With PET-OMat-S (machine-learned potential), we obtain for ordered Hg0.4Zn0.6S0.4Te0.6 (No. 160) ((10-10) in-plane biaxial strain of -0.5%) an energy relative to the unstrained structure of 0.380 meV/atom and a ⟨σ∥⟩ (tension positive) of -0.409 GPa.
With SCAN, we obtain for Al3P2As (No. 119) (under biaxial strain of +1.5% in the (001) plane, other dimensions fixed) an energy relative to the unstrained structure of 5.515 meV/atom and a ⟨σ∥⟩ (tension positive) of 2.769 GPa.
Calculations on Sn4TiS4Se6 (P3m1) (+2.25% biaxial strain in the (0001) plane) with SevenNet-l3i5+D3(BJ) (machine-learned potential) yield an energy relative to the unstrained structure of 8.618 meV/atom and a ⟨σ∥⟩ (tension positive) of 2.482 GPa.
Calculations on AlBN2 (No. 115) (under biaxial strain of +1.5% in the (110) plane, other dimensions fixed) with PBEsol yield an energy relative to the unstrained structure of 6.701 meV/atom and a ⟨σ∥⟩ (tension positive) of 8.933 GPa.
Calculations on N (No. 194) (+4.5% strain along the [11-20] axis, no transverse cell relaxation) with r2SCAN+rVV10 yield an energy relative to the unstrained structure of -1.497 meV/atom and a uniaxial stress (tension positive) of 0.263 GPa.
Calculations on Ga2AsSb (Cm) (+3% uniaxial strain along [100]) with r²SCAN yield an energy relative to the unstrained structure of 8.043 meV/atom and a uniaxial stress (tension positive) of 3.309 GPa.
With r²SCAN, we obtain for InAlP2 (P-4m2) (+1.5% biaxial strain in the (110) plane, other dimensions held) an energy relative to the unstrained structure of 5.472 meV/atom and a ⟨σ∥⟩ (tension positive) of 2.493 GPa.
With LDA, we obtain for ZnNaAsO4 (No. 82) (+2% strain along the [100] axis, no transverse cell relaxation) an energy relative to the unstrained structure of 1.332 meV/atom and a uniaxial stress (tension positive) of 1.541 GPa.
Calculations on PbTe (No. 194) (+1.6% uniaxial strain parallel to [11-20]) with SevenNet-l3i5 (machine-learned potential) yield an energy relative to the unstrained structure of 0.940 meV/atom and a uniaxial stress (tension positive) of 0.529 GPa.
With PET-OMat-S+D3(BJ) (machine-learned potential), we obtain for MgB2SeS3 (No. 8) ((100) in-plane biaxial strain of +1.5%) an energy relative to the unstrained structure of 2.733 meV/atom and a ⟨σ∥⟩ (tension positive) of 1.680 GPa.
Calculations on Pb3Mg2S3Se2 (No. 166) ((10-10) in-plane biaxial strain of +2%) with LDA yield an energy relative to the unstrained structure of 6.058 meV/atom and a ⟨σ∥⟩ (tension positive) of 2.139 GPa.
Calculations on gamma-InSe (No. 160) (-1.5% uniaxial strain parallel to [1-100]) with PET-OMAD-S+D3(BJ) (machine-learned potential) yield an energy relative to the unstrained structure of 1.141 meV/atom and a uniaxial stress (tension positive) of -0.899 GPa.
Calculations on Ag2CO3 (No. 11) (under +1.5% shear between [001] and [010]) with PET-OMat-S+D3(BJ) (machine-learned potential) yield an energy relative to the unstrained structure of 0.232 meV/atom and a shearing stress (τ) of 0.393 GPa.
Calculations on B3 BeTe ((111) in-plane biaxial strain of +1%) with PBEsol yield an energy relative to the unstrained structure of 1.658 meV/atom and a ⟨σ∥⟩ (tension positive) of 1.389 GPa.
With Stillinger-Weber (force field), we obtain for ordered Cd0.8Hg0.2Se0.2Te0.8 (No. 82) (+2.4% uniaxial strain parallel to [110]) an energy relative to the unstrained structure of 2.901 meV/atom and a uniaxial stress (tension positive) of 1.198 GPa.
With LDA, we obtain for InK2RbCl4 (No. 10) ((001) in-plane biaxial strain of -0.75%) an energy relative to the unstrained structure of 0.250 meV/atom and a ⟨σ∥⟩ (tension positive) of -0.181 GPa.
Calculations on Sc2S2Te (No. 71) (under biaxial strain of +4.5% in the (100) plane, other dimensions fixed) with PBEsol yield an energy relative to the unstrained structure of 37.75 meV/atom and a ⟨σ∥⟩ (tension positive) of 4.936 GPa.
With MACE-MPA-0 (machine-learned potential), we obtain for AlB2 (No. 191) (+1% strain along the [0001] axis, no transverse cell relaxation) an energy relative to the unstrained structure of 0.895 meV/atom and a uniaxial stress (tension positive) of 3.373 GPa.
Calculations on GaAgFr2F6 (No. 225) ((111) in-plane biaxial strain of +0.75%) with PET-MAD-S 1.6 (machine-learned potential) yield an energy relative to the unstrained structure of 0.177 meV/atom and a ⟨σ∥⟩ (tension positive) of 0.446 GPa.
With PBEsol, we obtain for AcCsSe2 (No. 194) ((11-20) in-plane biaxial strain of -0.8%) an energy relative to the unstrained structure of 0.856 meV/atom and a ⟨σ∥⟩ (tension positive) of -0.462 GPa.
Calculations on ordered Mg0.75Zn0.25O (No. 129) ((001) in-plane biaxial strain of -0.75%) with rigid-ion Morse (force field) yield an energy relative to the unstrained structure of 1.124 meV/atom and a ⟨σ∥⟩ (tension positive) of -2.605 GPa.
Calculations on ordered BaZr0.5Ti0.5O3 (No. 225) (+0.75% uniaxial strain parallel to [111]) with TM yield an energy relative to the unstrained structure of 0.544 meV/atom and a uniaxial stress (tension positive) of 1.888 GPa.
With r2SCAN+rVV10, we obtain for AlN (Fm-3m) (-3% biaxial strain in the (110) plane) an energy relative to the unstrained structure of 36.07 meV/atom and a ⟨σ∥⟩ (tension positive) of -24.71 GPa.
Calculations on anatase HfO2 (I41/amd) (-1% uniaxial strain along [001]) with PBEsol yield an energy relative to the unstrained structure of 0.708 meV/atom and a uniaxial stress (tension positive) of -1.463 GPa.
Calculations on Li4OBr2 (No. 139) (+0.75% uniaxial strain parallel to [110]) with PET-MAD-S 1.6 (machine-learned potential) yield an energy relative to the unstrained structure of 0.189 meV/atom and a uniaxial stress (tension positive) of 0.521 GPa.
With r²SCAN, we obtain for GaAuTi (No. 216) ((001) in-plane biaxial strain of -1.2%) an energy relative to the unstrained structure of 2.455 meV/atom and a ⟨σ∥⟩ (tension positive) of -1.676 GPa.
Calculations on Rb2NaInF6 (I4/m) (+2.4% biaxial strain in the (110) plane) with BLYP+D3(BJ) (remark: doubtful) yield an energy relative to the unstrained structure of 4.702 meV/atom and a ⟨σ∥⟩ (tension positive) of 1.791 GPa.
Calculations on BeCN2 (No. 119) ((001) in-plane biaxial strain of +3%) with r²SCAN yield an energy relative to the unstrained structure of 9.012 meV/atom and a ⟨σ∥⟩ (tension positive) of 5.203 GPa.
Calculations on ordered InP0.75Sb0.25 (No. 38) ((100) in-plane biaxial strain of -0.75%) with r2SCAN+D4 yield an energy relative to the unstrained structure of 1.106 meV/atom and a ⟨σ∥⟩ (tension positive) of -0.888 GPa.
Calculations on NiCoLaAs2 (No. 119) (-3% uniaxial strain parallel to [001]) with HSE06 (remark: doubtful) yield an energy relative to the unstrained structure of 3.289 meV/atom and a uniaxial stress (tension positive) of -1.631 GPa.
Calculations on ThNa2P2 (No. 164) (+4.5% uniaxial strain parallel to [0001]) with r²SCAN yield an energy relative to the unstrained structure of 7.367 meV/atom and a uniaxial stress (tension positive) of 1.976 GPa.
With optB88-vdW, we obtain for Pb3SnIr2 (No. 224) (under +4.5% shear between [001] and [110]) (remark: doubtful) an energy relative to the unstrained structure of 2.405 meV/atom.